We ran r2SCAN meta-GGA on Pt₆Zn₂PbSb₃ (Pm) and found that its transverse wave speed cT in a polycrystalline solid is 1.694 km s⁻¹ and its Debye temperature from elastic wave velocities is 210.9 K. We ran r2SCAN+D3(BJ) on TaNb₂WS₂O₆ (Cm) and found that its S–neighbour distance averaged over the 3 closest atoms is 2.437 angstrom and its O–neighbour distance averaged over the 3 closest atoms is 2.072 angstrom.